1. Cu4Zn3 (Immm, No. 71): r2SCAN longest center-to-vertex distance in the Zn coordination polyhedron 2.689 Å
2. Zn7Cu (Fmmm, No. 69): r2SCAN longest center-to-vertex distance in the Zn coordination polyhedron 2.871 Å
3. Sc2Au2Zn3 (C2/m, No. 12), (100) plane strained biaxially by -2.4%: r2SCAN longest center-to-vertex distance in the Zn coordination polyhedron 2.674 Å, strain component in the direction normal to (100) 2.920 %
4. AuCuZn2 (Pmmn, No. 59), (001) plane strained biaxially by -0.8%: r2SCAN longest center-to-vertex distance in the Zn coordination polyhedron 2.787 Å
5. ZnSb2O6 (C2/m), at 20 GPa: HSE06 longest center-to-vertex distance in the Zn coordination polyhedron 1.874 Å, dilatation ΔV/V -12.73 %
6. RhZn2Ga (P2_1/m, No. 11), (001) plane strained biaxially by -1%: r2SCAN longest center-to-vertex distance in the Zn coordination polyhedron 2.835 Å, strain component in the direction normal to (001) 0.812 %
7. Zn2LaAuTe4 (P2/m), at 4 GPa: r2SCAN (remark: doubtful: the cells may differ in a second way, such as a distortion that only some of them made, so their differences needn't come from the stated change) longest center-to-vertex distance in the Zn coordination polyhedron 2.909 Å, dilatation ΔV/V -6.880 %
8. CZTS (Cu2ZnSnS4) (Pmn2_1, No. 31), under 12 GPa: HSE06 longest center-to-vertex distance in the Zn coordination polyhedron 2.266 Å, dilatation ΔV/V -11.73 %
9. MgZn3STe3 (Amm2), +2% uniaxial strain along [100]: HSE06 longest center-to-vertex distance in the Zn coordination polyhedron 2.694 Å, strain averaged over the two transverse directions -0.566 %
10. PbZn2O3 (Immm, No. 71), under 2.5 GPa: HSE06 longest center-to-vertex distance in the Zn coordination polyhedron 2.123 Å, dilatation ΔV/V -1.772 %
11. CaZnO2 (Pmmn), -1.2% biaxial strain in the (001) plane: PBEsol longest center-to-vertex distance in the Zn coordination polyhedron 2.303 Å, strain component in the direction normal to (001) 0.843 %
12. Zn4SiGe3O12 (Cm, No. 8), (010) plane strained biaxially by +3%: HSE06 longest center-to-vertex distance in the Zn coordination polyhedron 1.981 Å, strain component in the direction normal to (010) -0.259 %
13. Cu2ZnSiSe4 (Pmn21): HSE06 longest center-to-vertex distance in the Zn coordination polyhedron 2.510 Å
14. Sc6Zn6SnPb2 (C2/m, No. 12), under 6 GPa: r2SCAN longest center-to-vertex distance in the Zn coordination polyhedron 2.868 Å, dilatation ΔV/V -6.501 %
15. Pb5ZnSe6 (C2/m, No. 12), uniaxially strained by +2% along [001]: r2SCAN longest center-to-vertex distance in the Zn coordination polyhedron 2.442 Å, strain averaged over the two transverse directions -0.552 %
16. Cu2ZnGeTe4 (Ama2, No. 40), uniaxially strained by +1.5% along [010]: r2SCAN longest center-to-vertex distance in the Zn coordination polyhedron 2.661 Å, strain averaged over the two transverse directions -0.423 %
17. ZnSnP14 (Pnma, No. 62), uniaxially strained by -1.5% along [010]: HSE06 longest center-to-vertex distance in the Zn coordination polyhedron 2.492 Å, strain averaged over the two transverse directions 0.375 %
18. Cd3Zn2Te5 (Cm, No. 8), (100) plane strained biaxially by +0.8%: r2SCAN longest center-to-vertex distance in the Zn coordination polyhedron 2.698 Å, strain component in the direction normal to (100) -0.699 %
19. NiPdZn10 (Imm2, No. 44), uniaxially strained by +0.75% along [010]: r2SCAN longest center-to-vertex distance in the Zn coordination polyhedron 2.794 Å, strain averaged over the two transverse directions -0.267 %
20. Sc3Zn4Si4 (Immm), -3.6% uniaxial strain along [010]: r2SCAN longest center-to-vertex distance in the Zn coordination polyhedron 2.853 Å, strain averaged over the two transverse directions 1.088 %
21. Sr4In2Zn6Sn3Ge5 (Fmm2, No. 42), (001) plane strained biaxially by +0.75%: r2SCAN longest center-to-vertex distance in the Zn coordination polyhedron 2.861 Å, strain component in the direction normal to (001) -0.394 %
22. ZnSnBi2 (Pmmn, No. 59), uniaxially strained by -1% along [001]: r2SCAN longest center-to-vertex distance in the Zn coordination polyhedron 3.437 Å, strain averaged over the two transverse directions 0.374 %
23. Rh3Zn (Imm2, No. 44), (100) plane strained biaxially by -0.75%: r2SCAN longest center-to-vertex distance in the Zn coordination polyhedron 2.738 Å, strain component in the direction normal to (100) 0.618 %
24. AgZnGaS3 (Cm, No. 8), (001) plane strained biaxially by +1%: HSE06 longest center-to-vertex distance in the Zn coordination polyhedron 2.417 Å
25. Cd3Zn2Te4Se (Cm, No. 8), under 1.5 GPa: HSE06 longest center-to-vertex distance in the Zn coordination polyhedron 2.661 Å, dilatation ΔV/V -3.123 %
26. Y4ZnPdAu2Al8 (Cm, No. 8), uniaxially strained by -3% along [001]: r2SCAN longest center-to-vertex distance in the Zn coordination polyhedron 3.065 Å, strain averaged over the two transverse directions 0.767 %
27. zinc nitride (Zn3N2) (Fmmm, No. 69), uniaxially strained by -1.2% along [001]: r2SCAN longest center-to-vertex distance in the Zn coordination polyhedron 2.212 Å, strain averaged over the two transverse directions 0.319 %
28. Ta2OsIr2NiZn2 (C222, No. 21): r2SCAN longest center-to-vertex distance in the Zn coordination polyhedron 2.975 Å
29. Zn2SnGeN4 (Pmn2_1, No. 31), (010) plane strained biaxially by +0.75%: HSE06 longest center-to-vertex distance in the Zn coordination polyhedron 2.073 Å, strain component in the direction normal to (010) -0.530 %
30. CdZn2STe2 (C222, No. 21), (001) plane strained biaxially by -2%: HSE06 longest center-to-vertex distance in the Zn coordination polyhedron 2.661 Å, strain component in the direction normal to (001) 1.710 %
31. Cd5ZnS2Te4 (Cm, No. 8), (001) plane strained biaxially by -1.5%: HSE06 longest center-to-vertex distance in the Zn coordination polyhedron 2.344 Å, strain component in the direction normal to (001) 1.181 %